crystal	system	theory	remark	final-state length of the newly formed O–C bond [Å]
amorphous SiO₂ with a surface OH concentration of 4.1 × 10¹⁴ cm⁻²	etch step (*O)SiF3 + CHF3(g) → *OCHF2 + SiF4(g) (CHF3 breaking the last Si-O back bond; once the site has reacted with 2 HF), at the Si that starts bonded to F at 1.56, F at 1.57, F at 1.57 and O at 1.60 Å, whose 1.60 Å bond breaks, 1.45 nm² cell	r2SCAN+rVV10	one patch of a glass that a learned potential made; one site of one small amorphous model; the surface is metastable, as it has a lower form	1.37